Calculated properties

At the HSE06+D3(BJ) level, PtZr<sub>2</sub>S<sub>3</sub>Se<sub>3</sub> in P3m1 shows an effective mass of electrons of 0.51 m0.
At the DFT-PBEsol level, NaTbO<sub>2</sub> in I4<sub>1</sub>/amd shows a largest local spin magnetic moment μ<sub>spin</sub> of 5.800 μB.
According to DFT (r2SCAN), RbKNaSb in P63mc has an effective mass of electrons of 0.16 m0.
At the hybrid DFT (HSE06) level, Sr<sub>4</sub>Br<sub>3</sub>Cl<sub>5</sub> in Pm (applied [100]–[010] shear of +3.6%) shows a calculated band-gap energy of 6.2 eV.
According to DFT (r2SCAN), RbNa<sub>2</sub>BN<sub>2</sub> in I4/mmm has a mean phonon thermal conductivity κ<sub>ph</sub> at a temperature of 300 K of 3.435 W m⁻¹ K⁻¹, a κ<sub>lat</sub> ⊥ c at 300 K of 3.666 W m⁻¹ K⁻¹, a lattice thermal conductivity κ<sub>L</sub> along c at 300 K of 2.972 W m⁻¹ K⁻¹ and an isotropic average of the lattice thermal conductivity tensor at 300 K in the absence of isotopic disorder of 3.441 W m⁻¹ K⁻¹.
According to DFT-PBEsol, Sr4O3F2 in C2/m has a Voigt–Reuss–Hill shear modulus of 31.76 GPa, a VRH Young's modulus of 82.27 GPa, a Voigt-Reuss-Hill Poisson ratio ν<sub>VRH</sub> of 0.295, an isotropic aggregate V<sub>P</sub> of 5.020 km s⁻¹ and a polycrystalline transverse sound velocity of 2.706 km s⁻¹.
At the hybrid DFT (HSE06) level, CsRbH<sub>2</sub>S<sub>2</sub> in Pm ((100) plane strained biaxially by +1.5%, remaining dimensions unchanged) shows a calculated min. direct gap of 4.071 eV.
According to DFT (r2SCAN), Mo<sub>2</sub>InC in R3m has a bulk resistivity × MFP, basal plane of 9.143 10⁻¹⁶ Ω m² and a ρ<sub>0λ</sub> along c of 23.45 10⁻¹⁶ Ω m².
According to PBEsol0, KGeO6I in P312 (+2.4% uniaxial strain along [1-100], other dimensions held) has a calculated band-gap energy of 5.4 eV.
At the SevenNet-l3i5 (machine-learned potential) level, Mg<sub>3</sub>HgTe<sub>4</sub> in Pm (remark: without LO-TO splitting) shows a highest phonon wavenumber at q = 0 (without LO–TO splitting) of 222 cm-1.
According to rSCAN, ZrGe in P6<sub>3</sub>/mmc has an electronic density of states near the Fermi level (within about 0.2 eV) of 0.158 states/eV per atom and a Fermi velocity averaged over the Fermi surface of 5.335 10⁵ m/s.
According to DFT (r2SCAN), La3PSeS in C2 has an electronic density of states near the Fermi level (within about 0.4 eV) of 0.458 states/eV per atom, a maximum zone-centre vibrational frequency of the computational cell of 268.9 cm-1 and a mixing enthalpy with respect to Immm La<sub>3</sub>PSe<sub>2</sub> and Immm La<sub>3</sub>PS<sub>2</sub> of 4.913 meV atom⁻¹.
At the DFT-PBEsol level, Hf<sub>2</sub>TiRh in P4/mmm shows a formation energy from the elements of -0.4 eV atom⁻¹.
At the hybrid DFT (HSE06) level, Cu<sub>2</sub>HgGeS<sub>2</sub>Te<sub>2</sub> in C2 shows a calculated min. direct gap of 0.723 eV.
At the MACE-MPA-0 (machine-learned potential) level, Mg2NbZn3 in P4/mmm (remark: doubtful: it relaxed to a cell whose proportions differ from the given one's by over 8%) shows a cell volume per atom of 17 Å3/atom.
According to DFT-PBEsol, Ca2HfTaSb4 in P2/m has a Debye temperature from elastic constants of 235.3 K.